Computed values

Calculations on monoclinic BiO9P3 (P2_1/c, #14) with r²SCAN yield a high-frequency relative permittivity of 3.01, a frequency of the lowest Γ-point optical mode of 35 cm-1 and a maximum zone-center phonon frequency with LO-TO splitting of 1322 cm-1.
Calculations on monoclinic CFN2Sc (C2/c, #15) with HSE yield a high-frequency relative permittivity of 3.31, a frequency of the lowest Γ-point optical mode of 90 cm-1 and a maximum zone-center phonon frequency with LO-TO splitting of 2282 cm-1.
With r²SCAN, we obtain for orthorhombic FNTi (Pmmn, #59) a high-frequency relative permittivity of 7.73.
With r²SCAN, we obtain for SnICl (Pca21) a high-frequency relative permittivity of 5.65.
Calculations on rhombohedral AlCOSc (R-3m, #166) with r²SCAN yield a high-frequency relative permittivity of 7.83, a minimum optical vibrational frequency of 136 cm-1, a maximum zone-center phonon frequency with LO-TO splitting of 785 cm-1, a maximum principal refractive index n_max of 2.89 and a maximum principal value of the scandium Born effective charge tensor of 5.31 e.
With r²SCAN, we obtain for monoclinic HIOZn (Cc, #9) a high-frequency relative permittivity of 3.35.
With r²SCAN, we obtain for Ca(N3)2 (C2/m) a high-frequency relative permittivity of 2.68, a frequency of the lowest Γ-point optical mode of 118 cm-1 and a maximum zone-center phonon frequency with LO-TO splitting of 2291 cm-1.
Calculations on triclinic Br2ClGaO6 (P1, #1) with r²SCAN yield a high-frequency relative permittivity of 2.93, a frequency of the lowest Γ-point optical mode of 68 cm-1 and a maximum zone-center phonon frequency with LO-TO splitting of 850 cm-1.
Calculations on rhombohedral AgGe2LiTe3 (R3m, #160) with r²SCAN yield a high-frequency relative permittivity of 26.25.
With r²SCAN, we obtain for monoclinic S3Ti (P2_1/m, #11) a high-frequency relative permittivity of 9.12, a minimum optical vibrational frequency of 82 cm-1, a maximum zone-center phonon frequency with LO-TO splitting of 573 cm-1, a maximum principal refractive index n_max of 3.51 and a maximum principal value of the titanium Born effective charge tensor of 5.75 e.
Calculations on high carnegieite (AlNaO4Si) with r²SCAN yield a high-frequency relative permittivity of 2.23.
With r²SCAN, we obtain for tetragonal Cs2HgO2 (I4/mmm, #139) a high-frequency relative permittivity of 3.10, a frequency of the lowest Γ-point optical mode of 50 cm-1 and a maximum zone-center phonon frequency with LO-TO splitting of 680 cm-1.
Calculations on monoclinic GaNaO8S2 (C2/m, #12) with r²SCAN yield a high-frequency relative permittivity of 2.54, a minimum optical vibrational frequency of 78 cm-1, a maximum zone-center phonon frequency with LO-TO splitting of 1326 cm-1 and a dielectric factor 1/ε∞ − 1/ε0 in the Fröhlich coupling of 0.256.
Calculations on tetragonal Be2GaLiS4 (I-4, #82) with r²SCAN yield a high-frequency relative permittivity of 4.92, a frequency of the lowest Γ-point optical mode of 155 cm-1, a maximum zone-center phonon frequency with LO-TO splitting of 599 cm-1 and an average frequency of the IR-active modes of 304 cm-1.
With r²SCAN, we obtain for orthorhombic GePbS2 (Pmc2_1, #26) a high-frequency relative permittivity of 11.59.
Calculations on Zr2N2Se (P-3m1) with HSE06+D3 yield a high-frequency relative permittivity of 8.78, a frequency of the lowest Γ-point optical mode of 140 cm-1 and a maximum zone-center phonon frequency with LO-TO splitting of 697 cm-1.